Computed values

## SnGe2SSe2 [P3m1]
TASK results
calculated largest Eg near the Fermi energy: 0.578 eV
calculated electronic gap between occupied and empty levels: 0.578 eV

## In4Ga3AlN8 [Cmm2]
r2SCAN0 results
calculated largest Eg near the Fermi energy: 2.734 eV
calculated electronic gap between occupied and empty levels: 2.734 eV

## β-potassium silyl [Pnma]
AM05 results
calculated largest Eg near the Fermi energy: 2.467 eV
calculated electronic gap between occupied and empty levels: 2.467 eV

## Zr3HfO8 [Pmm2], point defect N(O) (site 1 of 6), doped with 6.25% nitrogen
HSE06@PBE results
calculated largest Eg near the Fermi energy: 2.856 eV
calculated electronic gap between occupied and empty levels: 2.856 eV
cell spin magnetic moment: 1 μB
maximum spin magnetic moment on a single atom: 0.268 μB

## GeBiTe3 [P-31m], point defect Se(Te), on 1 of 18 sublattice sites
optB88-vdW results
calculated largest Eg near the Fermi energy: 0.386 eV
calculated electronic gap between occupied and empty levels: 0.386 eV

## zinc orthosilicate phase II
TASK results
calculated largest Eg near the Fermi energy: 4.653 eV
calculated electronic gap between occupied and empty levels: 4.653 eV
experimental value: Zn2SiO4 (willemite, R-3): band gap 5.4 eV

## NaPbIrH6 [F-43m]
B3PW91 results
calculated largest Eg near the Fermi energy: 3.372 eV
calculated electronic gap between occupied and empty levels: 3.372 eV

## NbVO5 [C2/m]
HSE06+D3(BJ) results
calculated largest Eg near the Fermi energy: 3.870 eV
calculated electronic gap between occupied and empty levels: 3.870 eV